Relaxed structures from a DFT study of cyclo[C(O)CHCH2CHCHCHCHCH] adsorbed on Rh(100)

They can include metastable forms and reference structures, such as a clean host or a free molecule. Learned potentials proposed many of the starting structures, and made any amorphous part.

A slab (C8H8ORh80), relaxed in rev-vdW-DF2 with the first 48 atoms held:
97
Lattice="10.7803 0 0 0 10.7803 0 0 0 25" pbc="T T F"
Rh 0 0 6
Rh 2.695 0 6
Rh 5.39 0 6
Rh 8.085 0 6
Rh 0 2.695 6
Rh 2.695 2.695 6
Rh 5.39 2.695 6
Rh 8.085 2.695 6
Rh 0 5.39 6
Rh 2.695 5.39 6
Rh 5.39 5.39 6
Rh 8.085 5.39 6
Rh 0 8.085 6
Rh 2.695 8.085 6
Rh 5.39 8.085 6
Rh 8.085 8.085 6
Rh 1.347 1.347 7.906
Rh 4.043 1.347 7.906
Rh 6.738 1.347 7.906
Rh 9.433 1.347 7.906
Rh 1.347 4.043 7.906
Rh 4.043 4.043 7.906
Rh 6.738 4.043 7.906
Rh 9.433 4.043 7.906
Rh 1.347 6.738 7.906
Rh 4.043 6.738 7.906
Rh 6.738 6.738 7.906
Rh 9.433 6.738 7.906
Rh 1.347 9.433 7.906
Rh 4.043 9.433 7.906
Rh 6.738 9.433 7.906
Rh 9.433 9.433 7.906
Rh 0 0 9.811
Rh 2.695 0 9.811
Rh 5.39 0 9.811
Rh 8.085 0 9.811
Rh 0 2.695 9.811
Rh 2.695 2.695 9.811
Rh 5.39 2.695 9.811
Rh 8.085 2.695 9.811
Rh 0 5.39 9.811
Rh 2.695 5.39 9.811
Rh 5.39 5.39 9.811
Rh 8.085 5.39 9.811
Rh 0 8.085 9.811
Rh 2.695 8.085 9.811
Rh 5.39 8.085 9.811
Rh 8.085 8.085 9.811
Rh 9.427 1.348 11.727
Rh 1.34 1.352 11.733
Rh 4.037 1.353 11.732
Rh 6.716 1.365 11.745
Rh 6.743 4.045 11.729
Rh 1.349 6.726 11.739
Rh 4.049 6.741 11.718
Rh 6.731 6.725 11.739
Rh 9.445 6.727 11.741
Rh 1.343 9.429 11.718
Rh 4.048 9.438 11.716
Rh 6.74 9.435 11.718
Rh 9.43 9.428 11.722
Rh 1.349 4.042 11.765
Rh 4.039 4.032 11.75
Rh 9.451 4.041 11.755
Rh 8.076 2.686 13.539
Rh 8.089 5.4 13.54
Rh 0.001 8.101 13.546
Rh 2.699 8.105 13.535
Rh 5.393 8.103 13.544
Rh 2.695 10.748 13.533
Rh 10.771 10.761 13.539
Rh 5.413 2.67 13.631
Rh 10.763 2.674 13.623
Rh 2.698 5.445 13.598
Rh 5.425 5.451 13.607
Rh 8.086 8.092 13.552
Rh 5.388 10.773 13.552
Rh 8.083 10.777 13.553
Rh 2.685 2.628 13.662
Rh 0.032 5.435 13.718
O 4.928 4.151 15.221
C 3.592 4.212 15.477
C 0.308 2.933 15.725
C 3.007 2.908 15.735
C 10.538 4.275 15.706
C 3.011 5.513 15.674
C 1.663 2.42 15.771
H 9.451 4.268 15.845
C 0.377 5.55 15.847
H 3.795 6.263 15.847
H 1.653 1.358 16.042
H 3.758 2.181 16.065
H 10.369 2.193 16.1
H 10.442 6.327 16.146
C 1.746 5.786 16.466
H 1.785 6.854 16.73
H 1.788 5.228 17.425

A slab (C8H8ORh80), relaxed in rev-vdW-DF2 with the first 48 atoms held:
97
Lattice="10.7803 0 0 0 10.7803 0 0 0 25" pbc="T T F"
Rh 0 0 6
Rh 2.695 0 6
Rh 5.39 0 6
Rh 8.085 0 6
Rh 0 2.695 6
Rh 2.695 2.695 6
Rh 5.39 2.695 6
Rh 8.085 2.695 6
Rh 0 5.39 6
Rh 2.695 5.39 6
Rh 5.39 5.39 6
Rh 8.085 5.39 6
Rh 0 8.085 6
Rh 2.695 8.085 6
Rh 5.39 8.085 6
Rh 8.085 8.085 6
Rh 1.347 1.347 7.906
Rh 4.043 1.347 7.906
Rh 6.738 1.347 7.906
Rh 9.433 1.347 7.906
Rh 1.347 4.043 7.906
Rh 4.043 4.043 7.906
Rh 6.738 4.043 7.906
Rh 9.433 4.043 7.906
Rh 1.347 6.738 7.906
Rh 4.043 6.738 7.906
Rh 6.738 6.738 7.906
Rh 9.433 6.738 7.906
Rh 1.347 9.433 7.906
Rh 4.043 9.433 7.906
Rh 6.738 9.433 7.906
Rh 9.433 9.433 7.906
Rh 0 0 9.811
Rh 2.695 0 9.811
Rh 5.39 0 9.811
Rh 8.085 0 9.811
Rh 0 2.695 9.811
Rh 2.695 2.695 9.811
Rh 5.39 2.695 9.811
Rh 8.085 2.695 9.811
Rh 0 5.39 9.811
Rh 2.695 5.39 9.811
Rh 5.39 5.39 9.811
Rh 8.085 5.39 9.811
Rh 0 8.085 9.811
Rh 2.695 8.085 9.811
Rh 5.39 8.085 9.811
Rh 8.085 8.085 9.811
Rh 6.749 1.336 11.741
Rh 1.347 1.353 11.727
Rh 4.047 1.35 11.722
Rh 4.04 4.04 11.718
Rh 6.751 4.05 11.739
Rh 9.43 4.037 11.73
Rh 1.33 4.064 11.745
Rh 1.342 6.744 11.733
Rh 4.038 6.733 11.716
Rh 6.735 6.732 11.718
Rh 1.344 9.441 11.733
Rh 4.047 9.437 11.718
Rh 6.749 9.431 11.738
Rh 9.435 1.329 11.755
Rh 9.443 6.742 11.75
Rh 9.434 9.431 11.765
Rh 2.714 0.009 13.539
Rh 5.374 -0.001 13.546
Rh 0.009 2.704 13.539
Rh 8.075 2.69 13.54
Rh 5.372 5.387 13.543
Rh 2.728 8.085 13.533
Rh 5.371 8.082 13.535
Rh 0.02 0.017 13.624
Rh 2.698 2.698 13.553
Rh 5.383 2.694 13.552
Rh 0.026 5.368 13.63
Rh 2.703 5.393 13.552
Rh 8.024 5.355 13.607
Rh 8.031 8.082 13.598
Rh 0.069 8.096 13.662
Rh 8.041 10.748 13.716
O 9.326 5.851 15.221
C 9.265 7.187 15.477
C 9.203 0.244 15.704
C 7.964 7.769 15.674
C 10.568 7.774 15.736
C 10.544 10.474 15.725
H 9.208 1.331 15.842
H 7.211 6.988 15.847
C 0.275 9.118 15.775
C 7.928 10.405 15.846
H 1.336 9.128 16.048
H 7.149 0.338 16.143
H 0.504 0.413 16.101
H 0.515 7.024 16.067
C 7.692 9.035 16.464
H 6.625 8.996 16.729
H 8.252 8.994 17.423

A slab (C8H8ORh80), relaxed in rev-vdW-DF2 with the first 48 atoms held:
97
Lattice="10.7803 0 0 0 10.7803 0 0 0 25" pbc="T T F"
Rh 0 0 6
Rh 2.695 0 6
Rh 5.39 0 6
Rh 8.085 0 6
Rh 0 2.695 6
Rh 2.695 2.695 6
Rh 5.39 2.695 6
Rh 8.085 2.695 6
Rh 0 5.39 6
Rh 2.695 5.39 6
Rh 5.39 5.39 6
Rh 8.085 5.39 6
Rh 0 8.085 6
Rh 2.695 8.085 6
Rh 5.39 8.085 6
Rh 8.085 8.085 6
Rh 1.347 1.347 7.906
Rh 4.043 1.347 7.906
Rh 6.738 1.347 7.906
Rh 9.433 1.347 7.906
Rh 1.347 4.043 7.906
Rh 4.043 4.043 7.906
Rh 6.738 4.043 7.906
Rh 9.433 4.043 7.906
Rh 1.347 6.738 7.906
Rh 4.043 6.738 7.906
Rh 6.738 6.738 7.906
Rh 9.433 6.738 7.906
Rh 1.347 9.433 7.906
Rh 4.043 9.433 7.906
Rh 6.738 9.433 7.906
Rh 9.433 9.433 7.906
Rh 0 0 9.811
Rh 2.695 0 9.811
Rh 5.39 0 9.811
Rh 8.085 0 9.811
Rh 0 2.695 9.811
Rh 2.695 2.695 9.811
Rh 5.39 2.695 9.811
Rh 8.085 2.695 9.811
Rh 0 5.39 9.811
Rh 2.695 5.39 9.811
Rh 5.39 5.39 9.811
Rh 8.085 5.39 9.811
Rh 0 8.085 9.811
Rh 2.695 8.085 9.811
Rh 5.39 8.085 9.811
Rh 8.085 8.085 9.811
Rh 1.348 1.341 11.725
Rh 9.425 1.345 11.716
Rh 4.049 1.36 11.749
Rh 1.352 4.044 11.738
Rh 6.724 4.04 11.733
Rh 9.429 4.039 11.713
Rh 4.036 4.056 11.741
Rh 1.356 6.724 11.736
Rh 4.034 6.735 11.743
Rh 6.742 6.747 11.721
Rh 9.44 6.738 11.716
Rh 1.362 9.418 11.732
Rh 6.727 9.436 11.743
Rh 9.431 9.437 11.714
Rh 6.719 1.367 11.751
Rh 4.058 9.418 11.759
Rh 8.099 2.698 13.548
Rh 10.754 2.678 13.53
Rh 8.108 5.391 13.528
Rh 10.754 5.393 13.541
Rh 8.114 8.092 13.541
Rh 10.766 8.087 13.543
Rh 2.688 10.771 13.545
Rh 10.779 10.774 13.547
Rh 5.394 0.015 13.562
Rh 8.092 0.01 13.552
Rh 2.686 2.689 13.569
Rh 5.418 5.399 13.585
Rh 2.655 8.1 13.584
Rh 5.439 8.122 13.628
Rh 5.398 2.718 13.724
Rh 2.637 5.376 13.796
C 3.319 6.412 15.532
C 4.789 6.382 15.537
C 2.862 3.058 15.639
H 2.994 7.485 15.607
O 5.399 7.564 15.585
H 1.044 4.143 15.703
C 2.129 4.323 15.654
C 5.635 5.207 15.692
C 4.299 2.872 15.759
C 5.418 3.766 15.783
H 2.291 2.186 15.997
H 6.652 5.495 15.991
H 4.557 1.874 16.128
H 6.322 3.276 16.161
C 2.579 5.503 16.5
H 1.693 6.025 16.89
H 3.207 5.2 17.358
